DFT results

Within PBEsol on r2SCAN+rVV10 geometries, an isolated slab with 6 metal-atom layers built from bulk ferroelectric Pca21 ZrO2 in the (001) orientation (polar axis c, 1×2 cell, with 3 × (F⁻ added on the positive face and O replaced by F on the negative face) per 53 Å² cell) (remark: not checked against measurements; includes the effect of the field from its faces' net charge; it may have no barrier to the lower form; rough, as the bare film leaves this phase; only metastable) is found to have a reaction energy per pair of surface charges added to the bare film, consuming HF and releasing H2O (negative = favorable) of -2.092 eV.
a free-standing (101) film of 8 cation layers cut from polar orthorhombic (Pca21) Hf0.5Zr0.5O2 (polar axis c, Hf and Zr in alternate planes, with 3 × (O replaced by NH) on each face per 37 Å² cell) was studied in PBEsol on r2SCAN+rVV10 geometries (remark: not checked against measurements; includes the effect of the field from its faces' net charge; the bare film is only metastable; it may have no barrier to the lower form; only metastable), where its surface functionalization energy per O replaced by NH (from the bare film, reactant NH3, byproduct H2O, negative if downhill) equals 0.864 eV.